Calculated properties

compound, case, theory, average DOS within approximately ±0.2 eV of the Fermi level [states/eV per atom]
PtAu3, "thin (110)-oriented layer, about 8 Å thick ({100} on the underlying cubic axes)", DFT-LDA, 0.419